Simulation summary

With r2SCAN, we obtain for the trigonal V₆C₂N (10-11) surface (P-31m, No. 162) a surface energy σ of 3.0 J/m². With r2SCAN, we obtain for the (311) surface of Sc2ZnSi2 (C2/m) a surface energy σ of 1.4 J/m². Calculations on the tetragonal MgSb₂ (100) surface (I4₁22, No. 98) with r2SCAN yield a surface energy σ of 0.5 J/m². With r2SCAN, we obtain for the tetragonal ordered Mg₀.₅Cd₀.₅Te (100) surface (P-4m2, No. 115) a surface energy σ of 0.3 J/m². Calculations on the tetragonal InCuSiTe₄ (101) surface (I-4, No. 82) with r2SCAN+rVV10 (remark: may be polar) yield a surface energy σ of 0.5 J/m². Calculations on the (123) surface of Ho3Rh3Ga8 (Immm) with r2SCAN yield a surface energy σ of 1.4 J/m². Calculations on the tetragonal CoLa₄ (112) surface (I4₁/amd, No. 141) (without spin polarization) with r2SCAN+rVV10 yield a surface energy σ of 0.9 J/m². Calculations on the monoclinic InHg₂AgSe₄ (010) surface (Cm, No. 8) with r2SCAN+rVV10 yield a surface energy σ of 0.3 J/m². Calculations on the (100) surface of BeCdSn2P4 (I-4) with r2SCAN yield a surface energy σ of 0.8 J/m². With r2SCAN+D4, we obtain for the trigonal AuGeTe (0001) surface (P-3m1, No. 164) a surface energy σ of 0.2 J/m². With r2SCAN, we obtain for the (110) surface of Ti3PdAl4 (P4/mmm) a surface energy σ of 1.8 J/m². Calculations on the tetragonal CoFe₅ (100) surface (P4/mmm, No. 123) with r2SCAN yield a surface energy σ of 2.6 J/m². Calculations on the orthorhombic ScRbF₄ (110) surface (Cmcm, No. 63) with r2SCAN+rVV10 yield a surface energy σ of 0.5 J/m². Calculations on the (102) surface of LaB2C2 (P4/mbm) with PBEsol yield a surface energy σ of 1.8 J/m². Calculations on the (100) surface of Sr4SnN4 (C2/c) with r2SCAN yield a surface energy σ of 0.7 J/m². Calculations on the orthorhombic SrGe₆N₈ (301) surface (Imm2, No. 44) with r2SCAN (remark: may be polar) yield a surface energy σ of 1.6 J/m². Calculations on the θ-TaN (20-21) surface (P-6m2, No. 187) with r2SCAN yield a surface energy σ of 3.2 J/m². Calculations on the (100) surface of NaSr7 (Fm-3m) with r2SCAN yield a surface energy σ of 0.3 J/m². With r2SCAN, we obtain for the monoclinic Sr₂Zn₃P₂O₁₄Te₂ (001) surface (P2₁/c, No. 14) (remark: may be polar) a surface energy σ of 1.2 J/m². With r2SCAN+rVV10, we obtain for the monoclinic InAs₂Se₆ (22-1) surface (C2/c, No. 15) a surface energy σ of 0.2 J/m². Calculations on the (213) surface of BaZnSn3 (I4mm) with r2SCAN yield a surface energy σ of 0.5 J/m². Calculations on the tetragonal Ni₃Sc₂P₄ (112) surface (P-4m2, No. 115) (without spin polarization) with r2SCAN yield a surface energy σ of 1.4 J/m². Calculations on the cubic CoNb₃ (111) surface (Pm-3n, No. 223) with r2SCAN yield a surface energy σ of 2.5 J/m². Calculations on the (110) surface of Mn2FeSn3 (Cmmm) with r2SCAN yield a surface energy σ of 1.1 J/m².